DFT results

Q: What does Boltzmann equation in r2SCAN give for NdYO$_2$(O$_2$) (Cm) (temperature: 300)?
A: The Tr(κ$_L$)/3 (r2SCAN, T = 300 K) is 10.4 W/(m K), the lattice thermal conductivity along the least conductive direction at room temperature (BTE, r2SCAN) is 8.63 W/(m K), the ratio of largest to smallest principal lattice thermal conductivity at room temperature from the phonon Boltzmann equation at the r²SCAN level is 1.32, the r2SCAN BTE mode-averaged phonon linewidth normalized by frequency at room temperature is 1.66 % and the proportion of κ$_L$ due to wave-like phonon tunnelling at room temperature (Boltzmann equation, r2SCAN) is 1.68 %.

Q: What does Boltzmann equation in r2SCAN give for GaGe2Si4As (R3m) (temperature: 300)?
A: The Tr(κ$_L$)/3 (r2SCAN, T = 300 K) is 51.6 W/(m K), the lattice thermal conductivity along the least conductive direction at room temperature (BTE, r2SCAN) is 35.73 W/(m K), the ratio of largest to smallest principal lattice thermal conductivity at room temperature from the phonon Boltzmann equation at the r²SCAN level is 1.67, the r2SCAN BTE mode-averaged phonon linewidth normalized by frequency at room temperature is 0.28 % and the proportion of κ$_L$ due to wave-like phonon tunnelling at room temperature (Boltzmann equation, r2SCAN) is 0.44 %.

Task: estimate the Boltzmann equation in r2SCAN result for barium orthotellurate (Ba$_3$TeO$_6$) (P2$_1$/c) (temperature: 300).
Answer: Tr(κ$_L$)/3 (r2SCAN, T = 300 K) 0.66 W/(m K), lattice thermal conductivity along the least conductive direction at room temperature (BTE, r2SCAN) 0.57 W/(m K), ratio of largest to smallest principal lattice thermal conductivity at room temperature from the phonon Boltzmann equation at the r²SCAN level 1.32, r2SCAN BTE mode-averaged phonon linewidth normalized by frequency at room temperature 7.32 % and proportion of κ$_L$ due to wave-like phonon tunnelling at room temperature (Boltzmann equation, r2SCAN) 61.21 %

Task: estimate the Boltzmann equation in r2SCAN result for ordered K$_{0.625}$Na$_{0.25}$Li$_{0.125}$Si (P2$_1$) (temperature: 300).
Answer: Tr(κ$_L$)/3 (r2SCAN, T = 300 K) 0.43 W/(m K), lattice thermal conductivity along the least conductive direction at room temperature (BTE, r2SCAN) 0.37 W/(m K), ratio of largest to smallest principal lattice thermal conductivity at room temperature from the phonon Boltzmann equation at the r²SCAN level 1.31, r2SCAN BTE mode-averaged phonon linewidth normalized by frequency at room temperature 6.00 % and proportion of κ$_L$ due to wave-like phonon tunnelling at room temperature (Boltzmann equation, r2SCAN) 59.00 %

Q: What does Boltzmann equation in r2SCAN give for magnesium zirconium tin oxide (Mg$_2$ZrSnO$_6$) (R3) (temperature: 300)?
A: The Tr(κ$_L$)/3 (r2SCAN, T = 300 K) is 9.6 W/(m K), the lattice thermal conductivity along the least conductive direction at room temperature (BTE, r2SCAN) is 9.56 W/(m K), the ratio of largest to smallest principal lattice thermal conductivity at room temperature from the phonon Boltzmann equation at the r²SCAN level is 1.01, the r2SCAN BTE mode-averaged phonon linewidth normalized by frequency at room temperature is 1.62 % and the proportion of κ$_L$ due to wave-like phonon tunnelling at room temperature (Boltzmann equation, r2SCAN) is 3.50 %.

Task: estimate the Boltzmann equation in r2SCAN result for HfTa8Pt8AuGa9 (P31m) (temperature: 300).
Answer: Tr(κ$_L$)/3 (r2SCAN, T = 300 K) 19.1 W/(m K), lattice thermal conductivity along the least conductive direction at room temperature (BTE, r2SCAN) 18.98 W/(m K), ratio of largest to smallest principal lattice thermal conductivity at room temperature from the phonon Boltzmann equation at the r²SCAN level 1.02 and r2SCAN BTE mode-averaged phonon linewidth normalized by frequency at room temperature 0.30 %

Task: estimate the Boltzmann equation in r2SCAN result for scandium orthoaluminate (ScAlO$_3$) (R3m) (temperature: 300).
Answer: Tr(κ$_L$)/3 (r2SCAN, T = 300 K) 21.4 W/(m K), lattice thermal conductivity along the least conductive direction at room temperature (BTE, r2SCAN) 18.57 W/(m K), ratio of largest to smallest principal lattice thermal conductivity at room temperature from the phonon Boltzmann equation at the r²SCAN level 1.22, r2SCAN BTE mode-averaged phonon linewidth normalized by frequency at room temperature 1.60 % and proportion of κ$_L$ due to wave-like phonon tunnelling at room temperature (Boltzmann equation, r2SCAN) 1.00 %

Q: What does Boltzmann equation in r2SCAN give for zinc beryllium oxide (ZnBe$_2$O$_3$) (Imm2) (temperature: 300)?
A: The Tr(κ$_L$)/3 (r2SCAN, T = 300 K) is 43.4 W/(m K), the lattice thermal conductivity along the least conductive direction at room temperature (BTE, r2SCAN) is 36.96 W/(m K), the ratio of largest to smallest principal lattice thermal conductivity at room temperature from the phonon Boltzmann equation at the r²SCAN level is 1.51, the r2SCAN BTE mode-averaged phonon linewidth normalized by frequency at room temperature is 0.71 % and the proportion of κ$_L$ due to wave-like phonon tunnelling at room temperature (Boltzmann equation, r2SCAN) is 0.64 %.

Task: estimate the Boltzmann equation in r2SCAN result for cubic perovskite RbPaO$_3$ (temperature: 300).
Answer: Tr(κ$_L$)/3 (r2SCAN, T = 300 K) 8 W/(m K), lattice thermal conductivity along the least conductive direction at room temperature (BTE, r2SCAN) 7.98 W/(m K), ratio of largest to smallest principal lattice thermal conductivity at room temperature from the phonon Boltzmann equation at the r²SCAN level 1.00, r2SCAN BTE mode-averaged phonon linewidth normalized by frequency at room temperature 2.06 % and proportion of κ$_L$ due to wave-like phonon tunnelling at room temperature (Boltzmann equation, r2SCAN) 3.28 %

Q: What does Boltzmann equation in r2SCAN give for cadmium indium tin phosphide (CdIn$_2$SnP$_4$) (I-42m) (temperature: 300)?
A: The Tr(κ$_L$)/3 (r2SCAN, T = 300 K) is 27.3 W/(m K), the lattice thermal conductivity along the least conductive direction at room temperature (BTE, r2SCAN) is 27.27 W/(m K), the ratio of largest to smallest principal lattice thermal conductivity at room temperature from the phonon Boltzmann equation at the r²SCAN level is 1.01, the r2SCAN BTE mode-averaged phonon linewidth normalized by frequency at room temperature is 0.37 % and the proportion of κ$_L$ due to wave-like phonon tunnelling at room temperature (Boltzmann equation, r2SCAN) is 0.34 %.

Q: What does Boltzmann equation in r2SCAN give for Cs$_2$Hg$_2$ZnSnSb$_4$ (C222) (temperature: 300)?
A: The Tr(κ$_L$)/3 (r2SCAN, T = 300 K) is 0.26 W/(m K), the lattice thermal conductivity along the least conductive direction at room temperature (BTE, r2SCAN) is 0.13 W/(m K), the ratio of largest to smallest principal lattice thermal conductivity at room temperature from the phonon Boltzmann equation at the r²SCAN level is 2.71, the r2SCAN BTE mode-averaged phonon linewidth normalized by frequency at room temperature is 5.76 % and the proportion of κ$_L$ due to wave-like phonon tunnelling at room temperature (Boltzmann equation, r2SCAN) is 30.18 %.

Q: What does Boltzmann equation in r2SCAN give for beryllium tin nitride (BeSnN$_2$) (Pna2$_1$) (temperature: 300)?
A: The Tr(κ$_L$)/3 (r2SCAN, T = 300 K) is 20.2 W/(m K), the lattice thermal conductivity along the least conductive direction at room temperature (BTE, r2SCAN) is 17.42 W/(m K), the ratio of largest to smallest principal lattice thermal conductivity at room temperature from the phonon Boltzmann equation at the r²SCAN level is 1.25, the r2SCAN BTE mode-averaged phonon linewidth normalized by frequency at room temperature is 0.56 % and the proportion of κ$_L$ due to wave-like phonon tunnelling at room temperature (Boltzmann equation, r2SCAN) is 0.91 %.